First-principles data

- non-crystalline In–Ga–Zn oxide with [In]:[Ga]:[Zn] = 1:4:1, In atom (with a share of the trapped electrons; neighbours O at 2.16, 2.20 and 2.28 Å; nearest metal Ga at 2.83 Å; 2.54 Å from the defect) at interstitial H (charge -1; as a hydroxyl; nearest metals Ga at 2.4 Å, Ga at 2.5 Å, In at 2.5 Å, Ga at 3.3 Å and Ga at 3.5 Å): r²SCAN (remark: a learned potential made the glass; the structure isn't a minimum in HSE06; metals trap two of the electrons, and in HSE06 such forms are almost never as stable as charge +1; includes a lasting rearrangement of the glass) gain of s electrons in the atom's sphere (relative to the same atom without the defect) 0.28
- amorphous In-Zn oxide (In:Zn = 1:2), In atom (with a share of the trapped electrons; neighbours O at 2.14, 2.15 and 2.20 Å; nearest metal Zn at 2.58 Å; 1.81 Å from the defect) at an O vacancy (charge 0; the missing O was bonded to 2 In and 2 Zn; nearest metals In at 1.8 Å, Zn at 1.8 Å, Zn at 2.5 Å, In at 2.7 Å and Zn at 3.1 Å): r²SCAN (remark: a learned potential made the glass) gain of s electrons in the atom's sphere (relative to the same atom without the defect) 0.18